DFT results

When an O atom (of a hydroxyl; neighbours In at 2.15 Å (which has 6 O), In at 2.25 Å (6 O), In at 2.51 Å (6 O); H at 0.991 Å; 0.99 Å from the defect) at interstitial H (charge +1; as a hydroxyl; nearest metals In at 2.5 Å, In at 2.7 Å, Ga at 2.7 Å, Ga at 2.9 Å and In at 3.1 Å) in amorphous InGaZnO4 is calculated with HSE06 ΔSCF on r2SCAN geometries (remark: a learned potential made the glass; without the cell's charged background, about 0.2 eV higher per unit of positive charge), the O 1s core-level binding energy shift relative to the O average in the defect-free film is 1.46 eV.